Simulation summary

Compound, System, Functional, Remark, Result
"V_O with 2 N substituting for 2 adjacent O, near the amorphous Al₂O₃/amorphous InGa₃Zn₂O₈ interface", 0.3 Å into the a-InGa₃Zn₂O₈ from interface 1, hybrid DFT (HSE06), one site in one model; includes a wider rearrangement of the stack; this method missed its lab check, thermodynamic transition level ε(+3/0) relative to the valence band maximum of amorphous InGa₃Zn₂O₈ 2.09 eV
interstitial hydrogen near the interface between amorphous HfO₂ and the underlying amorphous InGa₃Zn₂O₈, "0.6 Å inside a-InGa₃Zn₂O₈ from interface 2, coordinated by 1 O (q = +1) or by 1 Ga and 1 Hf (q = -1)", HISS, one site in one model; a metastable level in HSE06; the same calculation in HSE06 missed its lab check, thermodynamic transition level ε(0/-1) relative to the valence band maximum of amorphous InGa₃Zn₂O₈ 1.68 eV